Simulation summary

When a monoclinic Sr₂ZrSnO₆(010) slab in P2₁/c (11.5-Å-thick slab) is calculated with r2SCAN+D3(BJ)-ATM, the theoretical E_gap is 3.24 eV.
When a neutral platinum-on-hafnium antisite defect (Pt_Hf) in monoclinic La₂HfZrPt₂ in C2/c (supercell of 24 atoms) is calculated with DFT-PBEsol, the density of states within about 0.4 eV of the Fermi energy is 0.958 states/eV per atom.
We ran DFT-r2SCAN on Y3Si2 in P4/mbm and found that its density of states within about 0.4 eV of the Fermi energy is 0.762 states/eV per atom.
When the (010) surface of Ca2CuGe2 in C2/m (4.3 Å film) is calculated with DFT (LDA), the E_vac − E_F is 2.95 eV.
When monoclinic Ta₂MnFe₇Cd₂ in Pm is calculated with DFT-PBEsol, the calculated density is 11.16 g cm⁻³, the average nearest-neighbor distance ⟨d_NN⟩ is 2.516 Å, the a-axis length is 4.772 Å, the b is 4.768 Å, the lattice parameter c is 6.750 Å and the β angle of the conventional unit cell is 90.03 °.
When Fe3Co3Ni in I4mm is calculated with DFT-PBEsol, the cell volume per atom is 10.7 Å3/atom.
When monoclinic Zn₄SnSi₃P₈ in C2 is calculated with DFT-PBEsol, the ΔH_f is -0.27 eV per atom.
When a lead substitutional on bismuth (Pb_Bi) in rhombohedral AmBi in R3̄m (1 of 14 replaced) is calculated with DFT-HSE06, the density of states within about 0.4 eV of the Fermi energy is 0.740 states/eV per atom, the total spin magnetic moment of the cell is 0.000 μB and the max. atomic spin moment m_s is 6.540 μB.